First-principles data

* a C dangling bond (backed by three Si) with added H near the interface of SiO2 on the polar faces of 4H-SiC (model 4), 0.9 Å into the 4H-SiC from interface 2, the C face, (000-1), of 4H-SiC against SiO2: r²SCAN (remark: one site in one model; a lower structure may be missing; the same calculation in HSE06 missed its lab check) binding energy (positive if bound) relative to interstitial H 7.2 Å into the 4H-SiC (Fermi level at the VBM of 4H-SiC) 3.06 eV, binding energy (positive if bound) relative to interstitial H 7.2 Å into the 4H-SiC (Fermi level at mid-gap of 4H-SiC) 4.36 eV, binding energy (positive if bound) relative to interstitial H 7.2 Å into the 4H-SiC (Fermi level at the CBM of 4H-SiC) 1.89 eV